compound  case  functional  remark  result
Ge–O bond cleavage in GeH3-OH by F⁻ in aqueous solution  3 added explicit waters, c(etchant) = 1 mol/L, along the associative path  DLPNO-CCSD(T)/CBS//B3LYP-D4 plus ωB97M-V/SMD solvation  this method missed its lab check; no saddle was found, so a constrained structure stands in for it; in ωB97M-V/SMD it lies below a neighboring minimum, so is no barrier from that side; a structure keeps a stray imaginary mode  G_rel of transition state 2 (H transfer and Ge–O bond rupture, 25 °C, zero at the isolated reactants) 87.7 kJ/mol
Al–N bond oxidation in AlCl2(H2O)-NH2 (AlN cluster model) by aqueous H2O2  3 more waters included explicitly, 1 mol dm⁻³ etchant, oxidation proceeds stepwise  ωB97M-V/C-PCM//B3LYP-D4  this method missed its lab check; probably too high, as this functional overestimates saddles with a long O-O bond; includes the metal's uptake of water; the metal may hold too few waters  ΔG(TS2) vs. separated reactants, N–O bond forming, Al–N and O–O bonds breaking, 2 H transfers, T = 25 °C 153.3 kJ/mol
aqueous-phase scission of the Si-C linkage by HF in the Si(CH3)(OH)2-CH3 cluster representing a low-κ SiCOH dielectric  3 additional explicit water molecules, 1 M etchant, dissociative pathway  LC-ωPBE-D3(BJ)/SMD//B3LYP-D4  this method missed its lab check; no saddle was found, so a constrained structure stands in for it  relative Gibbs energy of TS2 at 25 °C (forming Si–F bond, 2 H transfers, separated reactants = 0) 130.5 kJ/mol
Si-O scission by H3PO4(aq) in Si(OH)3-OSn(OH)3 (Sn silicate cluster)  3 added explicit waters, c(etchant) = 1 mol/L, along the associative path  r2SCAN-D4/SMD//B3LYP-D4  this method missed its lab check; in ωB97M-V/SMD it lies below a neighboring minimum, so is no barrier from that side; includes the metal's uptake of water; the metal may hold too few waters; forms with a further bridge, which can be much lower, were left out  Gibbs free energy of the second transition state (H transfer) relative to the separated reactants at 25 °C -33.0 kJ/mol; TS4 Gibbs energy ΔG referenced to the separate reactants at 25 °C (transfer of hydrogen) -19.8 kJ/mol
Zn–Te bond oxidation in Zn(OH)(H2O)2-TeH (ZnTe cluster model) by aqueous Br2  3 more waters included explicitly, 1 mol dm⁻³ etchant, oxidation proceeds stepwise  ωB97M-V/C-PCM//B3LYP-D4  this method missed its lab check; no saddle was found, so a constrained structure stands in for it; in ωB97M-V/SMD it lies below a neighboring minimum, so is no barrier from that side; includes the metal's uptake of water; the metal may hold too few waters  ΔG(TS2, Br–Br cleavage) vs. separated reactants at 25 °C -88.0 kJ/mol; TS3 free energy referenced to the free reactants (Te-Br bond making, 25 °C) -123.2 kJ/mol
H3PO4-assisted Ge-Si hydrolysis step in aqueous etching of SiGe (modeled by the GeH(SiH3)(OH)-SiH3 cluster)  3 additional explicit water molecules, 1 M etchant, direct pathway without adduct formation  ωB97M-V/SMD//B3LYP-D4  this method missed its lab check; in ωB97M-V/SMD it lies below a neighboring minimum, so is no barrier from that side  Gibbs free energy of the second transition state (H transfer) relative to the separated reactants at 25 °C 166.1 kJ/mol; ΔG‡ of TS3 (step with 2 H transfers) with respect to the separated reactants at 25 °C 161.5 kJ/mol
NH2O⁻-induced splitting of Si(GeH3)3-GeH3 (SiGe model cluster) at its Si–Ge bond under aqueous conditions  3 added explicit waters, c(etchant) = 1 mol/L, along the associative path  PBE0-D3(BJ)/SMD//B3LYP-D4  this method missed its lab check; no saddle was found, so a constrained structure stands in for it  ΔG‡(TS2) with respect to the separated reactants for Si–Ge bond scission at 25 °C 51.8 kJ/mol
bond-cleaving attack of water, assisted by NH3, on the Si–N bond of the SiON cluster model Si(OSiH3)3-NHSiH3 in the aqueous phase  3 added explicit waters, c(etchant) = 1 mol/L, along the associative path  LC-ωPBE-D3(BJ)/SMD//B3LYP-D4  this method missed its lab check; in ωB97M-V/SMD it lies below a neighboring minimum, so is no barrier from that side  Gibbs free energy of the second transition state (H transfer) relative to the separated reactants at 25 °C 45.7 kJ/mol
aqueous cleavage of the Si-O bond of Si(CH=CH2)(CH3)2-OSiH3 (a cluster model of a silylated oxide or low-k film) by HF  3 added explicit waters, c(etchant) = 1 mol/L, along the associative path  LC-ωPBE-D3(BJ)/SMD//B3LYP-D4  this method missed its lab check; in ωB97M-V/SMD it lies below a neighboring minimum, so is no barrier from that side  free energy at 25 °C of the transition state TS2 for Si–O cleavage with 2-fold H transfer relative to the reactants at infinite separation 96.4 kJ/mol
NH3-assisted hydrolysis of the Si–N bond in the silicon nitride cluster model Si(NHSiH3)2(NH2)-NH2 in aqueous solution  3 added explicit waters, c(etchant) = 1 mol/L, along the associative path  ωB97M-V/SMD//B3LYP-D4  this method missed its lab check; in ωB97M-V/SMD it lies below a neighboring minimum, so is no barrier from that side  free energy of the second transition state (2 hydrogen transfers) with respect to the isolated reactants at 25 °C 67.7 kJ/mol; Gibbs free energy change from the isolated reactants to transition state 3 (silicon–nitrogen bond scission) at 25 °C 7.1 kJ/mol
Ga–P bond oxidation in Ga(OH)2(H2O)-PH2 (GaP cluster model) by aqueous Br2  3 more waters included explicitly, 1 mol dm⁻³ etchant, oxidation proceeds stepwise  r2SCAN-D4/SMD//B3LYP-D4  this method missed its lab check; no saddle was found, so a constrained structure stands in for it; includes the metal's uptake of water; the metal may hold too few waters  ΔG‡(TS2) with respect to the separated reactants for Ga–P bond scission at 25 °C -163.8 kJ/mol
aqueous cleavage of the Ge-O bond of GeH2(GeH3)-OH (a cluster model of germanium) by F⁻  3 added explicit waters, c(etchant) = 1 mol/L, along the associative path  ωB97M-V/SMD//B3LYP-D4  this method missed its lab check; no saddle was found, so a constrained structure stands in for it; in ωB97M-V/SMD it lies below a neighboring minimum, so is no barrier from that side  ΔG‡(TS2) with respect to the separated reactants for Ge–O bond scission at 25 °C 80.8 kJ/mol
the aqueous cleavage of the Ge-O bond of Ge(OH)3-OSiH3 (a cluster model of SiGe's oxide) by acid hydrolysis with H3O⁺  6 further explicit waters, etchant at 1 mol/L, associative path  PBE0-D3(BJ)/SMD//B3LYP-D4  this method missed its lab check; in ωB97M-V/SMD it lies below a neighboring minimum, so is no barrier from that side; probably too high, as the hydronium must stay beside the bond  free energy of the second transition state (2 hydrogen transfers) with respect to the isolated reactants at 25 °C 40.0 kJ/mol
In-P bond breaking by H2O in the water-solvated In(OH)2(H2O)-PH2 cluster model of InP  hydrolyzed in pure water, 6 more waters included explicitly  ωB97M-V/C-PCM//B3LYP-D4  this method missed its lab check; in ωB97M-V/SMD it lies below a neighboring minimum, so is no barrier from that side; includes the metal's uptake of water; the metal may hold too few waters  ΔG‡(TS2) with respect to the separated reactants for In–P bond scission at 25 °C 2.1 kJ/mol
Si–Ge bond oxidation reaction between Si(GeH3)2(OH)-GeH3 (cluster representation of SiGe) and the aqueous H2O2/HCl system  3 additional explicit water molecules, 1 M preassociated etchant, stepwise oxidation  r2SCAN-D4/SMD//B3LYP-D4  this method missed its lab check; a structure keeps a stray imaginary mode  Gibbs energy of the second transition state relative to the separated reactants (Si-O forms, Ge-O forms, Si-Ge breaks and O-O breaks, 25 °C) 77.8 kJ/mol
aqueous cleavage of the Si-Ge bond of SiH2-Ge on an edge of a ten-atom cage cut from silicon and capped with H, as on a (100) face, with Si elsewhere (a cluster model of SiGe) by HF2⁻  3 added explicit waters, c(etchant) = 1 mol/L, along the associative path  LC-ωPBE-D3(BJ)/SMD//B3LYP-D4  this method missed its lab check; no saddle was found, so a constrained structure stands in for it  ΔG‡(TS2) with respect to the separated reactants for Si–Ge bond scission at 25 °C 101.7 kJ/mol
wet-etch step in which H3PO4 in water breaks the Si-N bond of the SiCN cluster model Si(OH)3-N(CH3)SiH3  3 added explicit waters, c(etchant) = 1 mol/L, along the associative path  ωB97M-V/C-PCM//B3LYP-D4  this method missed its lab check; a structure keeps a stray imaginary mode  ΔG‡(TS2) with respect to the separated reactants for Si–N bond scission at 25 °C 5.7 kJ/mol
cleavage of the Si–Cl bond in SiH3-Cl by aqueous HF  3 added explicit waters, c(etchant) = 1 mol/L, along the associative path  r2SCAN-D4/SMD//B3LYP-D4  this method missed its lab check; no saddle was found, so a constrained structure stands in for it  ΔG‡(TS2) with respect to the separated reactants for Si–Cl bond scission at 25 °C 9.7 kJ/mol
aqueous cleavage of the Si-O bond of Si(OH)2-O in the ring Si(OH)2O(SiH2O)3 (a cluster model of SiO2) by two HF  3 extra explicit H2O, [preassociated etchant] = 1 M, associative mechanism  ωB97M-V/SMD//B3LYP-D4  this method missed its lab check; in ωB97M-V/SMD it lies below a neighboring minimum, so is no barrier from that side  Gibbs free energy of the second transition state (H transfer) relative to the separated reactants at 25 °C 27.4 kJ/mol
aqueous-phase scission of the germanium–oxygen bond in Ge(OH)3-OGe(OH)3 (a molecular model for GeO2) by the F⁻ ion  no explicit water beyond the model, etchant concentration 1 mol·L⁻¹, associative mechanism  ωB97M-V/C-PCM//B3LYP-D4  this method missed its lab check; the vibrations don't confirm a saddle; with so few waters the separated reactants lie too high, so the etchant seems too reactive  ΔG‡(TS2) with respect to the separated reactants for Ge–O bond scission at 25 °C -22.6 kJ/mol